Computed values

amorphous indium gallium zinc oxide with an atomic ratio of In:Ga:Zn = 2:1:3, Zn atom (bonded to 4 O; 3.67 Å from the defect) at an O vacancy with one H 3.7 Å away (charge +1; as H on metal; the missing O was bonded to 3 In and 2 Zn; the metals nearest to the vacant site are Zn at 2.2 Å, In at 2.2 Å, In at 2.3 Å, In at 2.5 Å and Zn at 2.5 Å) by r²SCAN (remark: not checked against measurements; a learned potential made the glass; without the cell's charged background, about 0.2 eV higher per unit of positive charge; with the core hole its sign may differ) → initial-state Zn 1s binding-energy shift (relative to its element's mean in the defect-free film) 0.24 eV, initial-state Zn 1s binding-energy shift (relative to the same atom without the defect) 0.13 eV
a-In-Zn-O (cation ratio In:Zn = 1:3), Zn atom (bonded to 4 O; 3.91 Å from the defect) at an O vacancy holding one H (charge +1; as H on metal; the missing O was bonded to 1 In and 3 Zn; nearest metals In at 1.8 Å, Zn at 2.1 Å, Zn at 2.2 Å, Zn at 2.2 Å and In at 3.3 Å) by r²SCAN (remark: not checked against measurements; a learned potential made the glass; without the cell's charged background, about 0.2 eV higher per unit of positive charge; with the core hole its sign may differ) → initial-state Zn 1s binding-energy shift (relative to its element's mean in the defect-free film) 0.15 eV, initial-state Zn 1s binding-energy shift (relative to the same atom without the defect) -0.07 eV
a-In-Zn-O (cation ratio In:Zn = 1:5), Zn atom (with a share of the trapped electrons; neighbours O at 1.93, 2.05 and 2.25 Å; nearest metal Zn at 2.44 Å; 1.53 Å from the defect) at an O vacancy (charge 0; the missing O was bonded to 1 In and 3 Zn; nearest metals Zn at 1.5 Å, Zn at 2.0 Å, Zn at 2.4 Å, In at 2.5 Å and Zn at 3.1 Å) by r²SCAN (remark: not checked against measurements; a learned potential made the glass; with the core hole its sign may differ) → initial-state Zn 1s binding-energy shift (relative to its element's mean in the defect-free film) 0.87 eV, initial-state Zn 1s binding-energy shift (relative to the same atom without the defect) 0.99 eV
amorphous InGaZnO4 of low density (5.53 g/cm³), Zn atom (bonded to 4 O; 3.50 Å from the defect) at an O vacancy with one H 2.6 Å away (charge -1; as H on metal; the missing O was bonded to 2 In and 1 Zn; the metals nearest to the vacant site are In at 1.5 Å, In at 1.9 Å, Zn at 3.3 Å, Zn at 3.4 Å and Zn at 3.5 Å) by r²SCAN (remark: not checked against measurements; a learned potential made the glass; the structure isn't a minimum in HSE06; metals trap two of the electrons, and in HSE06 such forms are almost never as stable as charge +1; without the cell's charged background, about 0.2 eV higher per unit of positive charge; with the core hole its sign may differ) → initial-state Zn 1s binding-energy shift (relative to its element's mean in the defect-free film) 0.19 eV, initial-state Zn 1s binding-energy shift (relative to the same atom without the defect) 0.52 eV
amorphous In-Zn oxide (In:Zn = 1:2), Zn atom (bonded to 4 O; 3.68 Å from the defect) at interstitial H (charge -1; as H on metal; nearest metals Zn at 1.6 Å, Zn at 1.7 Å, In at 2.8 Å, Zn at 2.8 Å and Zn at 3.3 Å) by r²SCAN (remark: not checked against measurements; a learned potential made the glass; usually not the lowest form at this charge; without the cell's charged background, about 0.2 eV higher per unit of positive charge; with the core hole its sign may differ) → initial-state Zn 1s binding-energy shift (relative to its element's mean in the defect-free film) 0.16 eV, initial-state Zn 1s binding-energy shift (relative to the same atom without the defect) -0.12 eV
a-In-Zn-O (cation ratio In:Zn = 2:1), Zn atom (bonded to 4 O; 2.97 Å from the defect) at interstitial H (charge -1; as H on metal; nearest metals Zn at 1.7 Å, In at 1.9 Å, Zn at 2.8 Å, Zn at 3.0 Å and Zn at 3.4 Å) by r²SCAN (remark: not checked against measurements; a learned potential made the glass; usually not the lowest form at this charge; includes a lasting rearrangement of the glass; without the cell's charged background, about 0.2 eV higher per unit of positive charge; with the core hole its sign may differ) → initial-state Zn 1s binding-energy shift (relative to its element's mean in the defect-free film) -0.38 eV, initial-state Zn 1s binding-energy shift (relative to the same atom without the defect) -0.08 eV
amorphous In-Ga-Zn oxide (In:Ga:Zn = 1:3:6), Zn atom (bonded to 4 O; 3.62 Å from the defect) at interstitial H (charge -1; as a hydroxyl; nearest metals Zn at 2.6 Å, Zn at 2.7 Å, Zn at 2.9 Å, Ga at 3.0 Å and In at 3.2 Å) by r²SCAN (remark: not checked against measurements; a learned potential made the glass; it may ionize in a larger cell; metals trap two of the electrons, and in HSE06 such forms are almost never as stable as charge +1; without the cell's charged background, about 0.2 eV higher per unit of positive charge; with the core hole its sign may differ) → initial-state Zn 1s binding-energy shift (relative to its element's mean in the defect-free film) -0.35 eV, initial-state Zn 1s binding-energy shift (relative to the same atom without the defect) -0.06 eV
amorphous In-Ga-Zn oxide (In:Ga:Zn = 5:1:6), Zn atom (neighbours O at 1.90, 1.96, 1.98 and 1.98 Å; nearest metal In at 3.06 Å; 2.43 Å from the defect) at interstitial H (charge +1; as a hydroxyl; nearest metals Zn at 2.4 Å, Zn at 2.4 Å, In at 2.6 Å, Ga at 2.7 Å and In at 2.9 Å) by r²SCAN (remark: not checked against measurements; a learned potential made the glass; without the cell's charged background, about 0.2 eV higher per unit of positive charge; with the core hole its sign may differ) → initial-state Zn 1s binding-energy shift (relative to its element's mean in the defect-free film) 0.34 eV, initial-state Zn 1s binding-energy shift (relative to the same atom without the defect) 0.85 eV
amorphous indium gallium zinc oxide with an atomic ratio of In:Ga:Zn = 1:3:2, Zn atom (bonded to 4 O; 2.67 Å from the defect) at interstitial H (charge -1; as H on metal; nearest metals Zn at 1.6 Å, Ga at 1.9 Å, Ga at 2.7 Å, Zn at 2.7 Å and Zn at 3.6 Å) by r²SCAN (remark: not checked against measurements; a learned potential made the glass; usually not the lowest form at this charge; without the cell's charged background, about 0.2 eV higher per unit of positive charge; with the core hole its sign may differ) → initial-state Zn 1s binding-energy shift (relative to its element's mean in the defect-free film) -0.25 eV, initial-state Zn 1s binding-energy shift (relative to the same atom without the defect) -0.17 eV